Simulation summary

The reaction Y(CH3)2* + F* + Al(CH3)3(g) → Y(CH3)3* + AlF(CH3)2(g) at the added Y atom (originally bonded to 6 F) on YF3(010) with one added YF3 unit (1.66 nm² cell) was studied in r2SCAN+rVV10 (remark: not checked against measurements), where its energy of reaction for ligand uptake equals 1.09 eV.
The reaction Sc(CF3COO)2* + F* + CF3COOH(g) → Sc(CF3COO)3* + HF(g) at a top Sc atom (originally bonded to 5 F) on 5-coordinated surface site of ScF$_{3}$ (100) (1.62 nm² cell) was studied in ωB97M-V//r2SCAN+rVV10 (remark: not checked against measurements; a state may be metastable; includes a rearrangement of the surface), where its energy of reaction for ligand uptake equals -0.16 eV.
The reaction AlI2* + F* + HI(g) → AlI3* + HF(g) at a top Al atom (originally bonded to 5 F) on (11-20) surface of α-AlF$_{3}$ (1.39 nm² cell) was studied in RPBE//r2SCAN+rVV10 (remark: not checked against measurements; a state may be metastable), where its energy of reaction for ligand uptake equals 1.39 eV.
The reaction Ni* + F* + HBr(g) → NiBr* + HF(g) at a top Ni atom (originally bonded to 5 F) on NiF2(110) (1.20 nm² cell) was studied in ωB97M-V//r2SCAN+rVV10 (remark: not checked against measurements; a state may be metastable), where its energy of reaction for ligand uptake equals 0.03 eV.
The reaction Hf(Me2amd)* + H(Me2amd)(g) → Hf(Me2amd)2* + H* (on O) (Me2amd = N,N'-dimethylacetamidinate) at a top Hf atom (originally bonded to 6 O) on bare (-111) surface of monoclinic HfO$_{2}$ (1.31 nm² cell) was studied in r2SCAN+rVV10 (remark: not checked against measurements; a state may be metastable), where its energy of reaction for ligand uptake equals -0.97 eV.
The reaction Hf(NMe2)3* + F* + HNMe2(g) → Hf(NMe2)4* + HF(g) at a top Hf atom (originally bonded to 6 F) on amorphous HfOF$_{2}$ (1.39 nm² cell) was studied in ωB97M-V//r2SCAN+rVV10 (remark: not checked against measurements; one site of one small amorphous model), where its energy of reaction for ligand uptake equals 1.51 eV.
Within rev-vdW-DF2//r2SCAN+rVV10, the reaction Si* + F* + C2H6(g) → Si(C2H5)* + HF(g) at a top Si atom (originally bonded to 3 N and 1 F) on F/NH-terminated β-Si$_{3}$N$_{4}$(0001) (6.0 F/nm², 6.0 NH/nm²) (1.50 nm² cell) (remark: not checked against measurements) is found to have an energy of reaction for ligand uptake of 1.62 eV.
Within RPBE//r2SCAN+rVV10, the reaction Hf(NMe2)* + F* + HNMe2(g) → Hf(NMe2)2* + HF(g) at the added Hf atom (originally bonded to 6 F) on HfF$_{4}$(100) + 1 HfF$_{4}$ unit (1.52 nm² cell) (remark: not checked against measurements) is found to have an energy of reaction for ligand uptake of 1.54 eV.
The reaction Zr(acnac)* + F* + Hacnac(g) → Zr(acnac)2* + HF(g) (acnac = 4-iminopent-2-en-2-olate) at the added Zr atom (originally bonded to 6 F) on β-ZrF$_{4}$(100) slab with one ZrF$_{4}$ unit added (1.54 nm² cell) was studied in RPBE//r2SCAN+rVV10 (remark: not checked against measurements), where its energy of reaction for ligand uptake equals 0.15 eV.
Within HSE06-D3(BJ)//r2SCAN+rVV10, the reaction Cu(CH3CN)* + CH3CN(g) → Cu(CH3CN)2* at a top Cu atom (originally bonded to 3 Cl) on CuCl(110) (1.60 nm² cell) (remark: not checked against measurements; the whole slab distorted, so it may not be the real surface) is found to have an energy of reaction for ligand uptake of -0.74 eV.
Within r2SCAN+rVV10, the reaction MgCl2(THF)* + THF(g) → MgCl2(THF)2* at a top Mg atom (originally bonded to 5 O) on clean MgO(100) surface (1.41 nm² cell) (remark: not checked against measurements; a state may be metastable) is found to have an energy of reaction for ligand uptake of -0.33 eV.
The reaction La* + F* + CF3COOH(g) → La(CF3COO)* + HF(g) at a top La atom (originally bonded to 9 F) on LaF3(0001) (1.33 nm² cell) was studied in ωB97M-V//r2SCAN+rVV10 (remark: not checked against measurements), where its energy of reaction for ligand uptake equals -0.33 eV.
Within ωB97M-V//r2SCAN+rVV10, the reaction Ga(C2H5)2* + F* + C2H6(g) → Ga(C2H5)3* + HF(g) at a top Ga atom (originally bonded to 5 F) on 5-coordinated surface site of GaF$_{3}$ (01-12) (2.01 nm² cell) (remark: not checked against measurements; a state may be metastable) is found to have an energy of reaction for ligand uptake of 1.79 eV.
The reaction Fe(acac)2* + F* + Sn(acac)2(g) → Fe(acac)3* + SnF(acac)(g) at a top Fe atom (originally bonded to 5 F) on 5-coordinated surface site of FeF$_{3}$ (01-12) (1.33 nm² cell) was studied in ωB97M-V//r2SCAN+rVV10 (remark: not checked against measurements; a state may be metastable; crowded by its periodic images), where its energy of reaction for ligand uptake equals 0.72 eV.
Within HSE06-D3(BJ)//r2SCAN+rVV10, the reaction Mg* + F* + Hacnac(g) → Mg(acnac)* + HF(g) (acnac = 4-iminopent-2-en-2-olate) at a top Mg atom (originally bonded to 5 F) on MgF$_{2}$(110) surface (1.58 nm² cell) (remark: not checked against measurements) is found to have an energy of reaction for ligand uptake of -0.25 eV.
Within r2SCAN+rVV10, the reaction AlCl3* + TMEDA(g) → AlCl3(TMEDA)* (TMEDA = tetramethylethylenediamine) at a top Al atom (originally bonded to 3 O) on pristine α-Al$_{2}$O$_{3}$(0001) (1.37 nm² cell) (remark: not checked against measurements; a state may be metastable) is found to have an energy of reaction for ligand uptake of 0.21 eV.